monoclinic MgAu3Zn in P2_1/m
functional: DFT-r2SCAN
bare intraband plasma frequency ħω_p: 7.18 eV
lowest principal unscreened plasma frequency: 6.20 eV
plasmonic quality factor −ε1/ε2 at 633 nm: 1.9
percentage of solar radiation absorbed by an opaque slab: 20 %
visible light transmittance of a 10 nm film: 33 %
hyperbolic spectral bandwidth Δ(ħω): 0.00 eV

rhombohedral Li2SrMgCl6 in R3
functional: DFT-r2SCAN
closest Li–Cl contact distance: 2.44 angstrom
closest Mg–Cl contact distance: 2.52 angstrom
closest Sr–Cl contact distance: 2.84 angstrom

hexagonal Nd3CuSnS7 in P6_3
functional: DFT-r2SCAN
energy offset between the first and second valence bands: 0.00 eV

trigonal La2RhGe6 in P-3m1
functional: DFT-r2SCAN
remark: metallic, and in good metals electrons carry most of the heat
Pugh's ratio B/G: 1.81
longitudinal sound velocity vL: 4.45 km s⁻¹
transverse elastic wave velocity vt: 2.51 km s⁻¹
average elastic wave velocity vm: 2.79 km s⁻¹
θ_Debye: 305 K
κL,min: 0.71 W m-1 K-1

rhombohedral Na2AgCrBr6 in R3
functional: r²SCAN+U+rVV10
electron density-of-states effective mass: 2.2 m0
conduction-band effective DOS at 300 K: 8.1e+19 cm⁻³
energy of the next same-spin conduction band above the lowest conduction band: 0.44 eV
absolute energy difference between the majority- and minority-spin conduction band edges: 1.44 eV
effective mass (holes): 2.0 m0
hole DOS mass mdh: 3.3 m0

monoclinic Ba2Zr6O13 in C2/m
functional: DFT-r2SCAN
real permittivity ε′ at 633 nm: 3.5
absorptive part ε2 of the complex permittivity for 633 nm light: 0.60

orthorhombic MnPd6Ag5 in Cmmm
functional: DFT-r2SCAN
ΔEf: -0.15 eV/atom

orthorhombic Sc3CoPt2 in Cmmm
functional: r²SCAN with spin–orbit coupling
orbital moment per Co atom (M ∥ c): 0.049 μB
Co orbital moment for magnetization along the b axis: 0.047 μB